First-principles data

According to r²SCAN+SOC, CaMnO$_{2}$ (space group P4/mmm, #123) (1:1 superlattice) (remark: not the ground state) has a net magnetic moment of 1.2 μB per atom.
At the MS2 level, CrFeIrPt (space group Pmm2, #25) (1:1 superlattice) (remark: not the ground state) shows a net magnetic moment of 1.6 μB per atom.
According to WC, CoNi3Se4 (space group P-43m) has a net magnetic moment of 0.2 μB per atom.
According to GGA-PBEsol, SmAgPb (space group P6$_{3}$mc, #186) has a net magnetic moment of 1.9 μB per atom.
According to GGA-PBEsol, Pt$_{4}$CoNi (space group P4/mmm, #123) (1:1 superlattice) has a net magnetic moment of 0.7 μB per atom.
According to HSE12s, K$_{2}$RuI$_{6}$ (space group Fm-3m, #225) has a net magnetic moment of 0.2 μB per atom.
According to HSE, a sheet of NpO2F2 has a net magnetic moment of 0.2 μB per atom.
According to GGA-PBEsol, Au2Ti (space group Cmcm) has a net magnetic moment of 0.2 μB per atom.
According to r²SCAN, MnRuAs$_{2}$P$_{2}$ (space group P2/m, #10) (1:1 superlattice) has a net magnetic moment of 0.3 μB per atom.
At the HISS level, Cu3FeSe4 (space group P-43m) shows a net magnetic moment of 0.4 μB per atom.
According to HSE, Ti$_{2}$ZnCdMg$_{4}$ (space group P4/mmm, #123) (1:1 superlattice) (remark: not the ground state) has a net magnetic moment of 0.5 μB per atom.
According to GGA-PBEsol, Mn$_{4}$Fe$_{2}$Pb$_{3}$Ge$_{3}$ (space group Pmmm, #47) (1:1 superlattice) has a net magnetic moment of 0.9 μB per atom.
At the OFR2 level, GdDyH6 (space group P-6m2) (1 + 1 superlattice) shows a net magnetic moment of 1.5 μB per atom.
At the r²SCAN level, Sc$_{2}$IrCo (space group Fm-3m, #225) shows a net magnetic moment of 0.1 μB per atom.
According to GGA-PBEsol, Ce$_{2}$NiZn$_{3}$ (space group Pmm2, #25) has a net magnetic moment of 0.1 μB per atom.
According to AM05, ScTiGa (space group P4/nmm, #129) (remark: doubtful: the run may have ended in a false, metastable or unconverged electronic or spin state) has a net magnetic moment of 0.0 μB per atom.